1. CdF2·2H2O (P42/nmc): r2SCAN+rVV10 V/N 9.0 Å³ per atom